Computed values

bare Co(0001) slab, surface Co atom (bonded to 9 Co, and to Al of the adsorbate; level with the adsorbate-free surface's top heavy atom; one of 3 alike) beside reacted AlCl3 (split into AlCl (on Co) and 2 × Cl (on Co)), surface coverage 1.19 nm⁻² / r2SCAN+rVV10 (remark: other products may be lower) / shortest Co–Co bond length: 2.37 Å / maximum Co–Co bond length: 2.51 Å / surface–adsorbate Co–Al bond length: 2.36 Å